Sc5GeS5 [C2/m, no. 12] by DFT (LDA) (remark: doubtful: it includes the strain energy of another functional's geometry) -> enthalpy of formation -2.0 eV per atom
SrCa2Ga2 [I4/mmm, no. 139], (100) face, 9.7 Å film by DFT-PBEsol -> WF 2.7 eV